Simulation summary

| Formula | Symmetry | Case | Theory | Remark | Result |
|---|---|---|---|---|---|
| TmCd2 | P6/mmm, hexagonal | - | r2SCAN | - | formation energy -0.35 eV/atom |
| ThOTe | P4/nmm, tetragonal | temperature: 300, grain: 20, mass of: Te, mass: 32.0 | Boltzmann equation in the hybrid HSE06+D3, with Te's mass set to 32 | relaxed again to a c axis 17% shorter than its try's | share of the lattice thermal conductivity that is tunnelling between modes at 300 K by the Boltzmann equation in HSE06, with one element's mass changed 1.13 %; share of the heat-carrying phonons' scattering that is by four-phonon collisions at 300 K by the Boltzmann equation in HSE06, with one element's mass changed 3.3 %; free path beyond which half of the heat is carried at 300 K by the Boltzmann equation in HSE06, with one element's mass changed 77.2 nm; lattice thermal conductivity along a at 300 K by the Boltzmann equation in HSE06, with one element's mass changed 10.49 W/(m K); lattice thermal conductivity along b at 300 K by the Boltzmann equation in HSE06, with one element's mass changed 10.49 W/(m K); lattice thermal conductivity along c at 300 K by the Boltzmann equation in HSE06, with one element's mass changed 4.81 W/(m K) |
| SrGaSn | P6_3/mmc, hexagonal | - | r2SCAN, intrinsic part, bands filled at 300 K | - | spin Hall conductivity in r2SCAN with the spin along its own flow 5 ħ/e S/cm; spin Hall conductivity in r2SCAN 19 ħ/e S/cm |
| NbSi | Cmcm, orthorhombic | - | r2SCAN | - | width of the hyperbolic range of photon energy 0.00 eV; chroma C* 5; lightness L* 77; redness a* -1; yellowness b* 5; least plasma energy over polarisations 4.69 eV |